[HSE06] Ti4WCu3 in P4/mmm: density of states within about 0.2 eV of the Fermi level = 0.573 states/eV per atom, spin polarisation near the Fermi level = 4.76 %, largest spin moment on one atom = 1.007 μB
[HSE06] WHfN₂ in P6̄m2, No. 187: density of states within about 0.2 eV of the Fermi level = 0.325 states/eV per atom, mean Fermi velocity = 6.952 10⁵ m/s
[MS1] Hf2ScN in P63/mmc, on the lattice of Hf2InN: density of states within about 0.2 eV of the Fermi level = 0.699 states/eV per atom
[r²SCAN+SOC] L12 MnNi3 in Pm-3m, -2% uniaxial strain along [001]: density of states within about 0.2 eV of the Fermi level = 0.511 states/eV per atom, largest spin moment on one atom = 3.614 μB, largest orbital moment on one atom, in size = 0.033 μB [measured: unstrained MnNi3 (Pm-3m): ordered moment = 3.18 μB (powder, for Mn, ordered, W = 0.905, neutron diffraction)]
[HSE06+D3(BJ)] Pt₂TiSe₆ in P3̄m1, No. 164: density of states within about 0.2 eV of the Fermi level = 0.141 states/eV per atom
[r2SCAN] AuMoZr₂ in Fm3̄m, No. 225, in the unit cell of Ti₂MoAu: density of states within about 0.2 eV of the Fermi level = 0.646 states/eV per atom, mean Fermi velocity = 4.862 10⁵ m/s, Drude plasma energy (mean over directions) = 5.798 eV, resistivity times mean free path, ρλ (mean over directions) = 8.403 10⁻¹⁶ Ω m²
[HSE06+D3(BJ)] Y₃B₂ in R3̄m, No. 166, in the unit cell of Y₃C₂: density of states within about 0.2 eV of the Fermi level = 0.856 states/eV per atom
[LDA] Ba₃Ca in Fm3̄m, No. 225: density of states within about 0.2 eV of the Fermi level = 1.550 states/eV per atom, mean Fermi velocity = 2.069 10⁵ m/s